Computed values

According to r²SCAN+D3(BJ), Hf₂SSeTe₂ in C2/m, #12 has a HfSTe–HfSeTe mixing energy (P2/m endmembers as reference) of 2.618 meV/atom.

At the r²SCAN level, the (111) surface of L12 Ir₃Ti in Pm3̄m, #221 (8.9 Å film) shows a work function Φ of 5.03 eV.

At the r²SCAN level, Al₂AsGa₅N₅P in Cm, #8 shows an atomic volume of 13.6 Å³/atom.

According to HSE, the Bi(Sc) defect in AsSc₂Se in P6₃/mmc, #194 (25% Bi) has an average DOS within approximately ±0.4 eV of the Fermi level of 0.328 states/eV per atom.

According to PBEsol+DMFT, the C(N) defect (site 2 of 4) in Mo₃N₄Ta₂W in P4mm, #99 (1 in 16) has a largest long-lived d-shell local moment in the paramagnetic state of 0.097 μB and a largest unscreened (instantaneous) d-shell local moment of 1.720 μB.

According to GGA-PBEsol, the Li(Sn) defect in O₈SiSn₆ in I4̄m2, #119 (1 in 12) (remark: doubtful) has a calculated widest band gap in the vicinity of the Fermi level of 0.859 eV.

According to PET-MAD-S 1.6 (machine-learned potential), Rb4In4Po3Te in Cm has a formation energy from the elements of -0.75 eV atom⁻¹.

According to r²SCAN+SOC, the neutral V(Ru) defect in RuZr₅ in P4/mmm, #123 (24-atom cell) (remark: doubtful: the average over energy may be far from the value at the Fermi level itself, and can even change the other way) has an average DOS within approximately ±0.4 eV of the Fermi level of 1.113 states/eV per atom.

According to r²SCAN, Au substituting for Cu in NbCo2Cu in Fm-3m (1 in 8) has a substitutional energy of 0.35 eV.

At the HISS level, a neutral N interstitial in Y4GaN3 in P63/mmc (48-atom cell) shows an average DOS within approximately ±0.4 eV of the Fermi level of 0.200 states/eV per atom.

At the r²SCAN level, the (112̄0) surface of In₄PSb₃ in R3m, #160 (4.5 Å film) shows an ionisation energy of 5.15 eV.

According to AM05, the (112̄0) surface of N₂NbSc in P6₃/mmc, #194 (6.1 Å film) (remark: doubtful: it includes the strain energy of another functional's geometry) has an E_surf of 3.14 J/m2.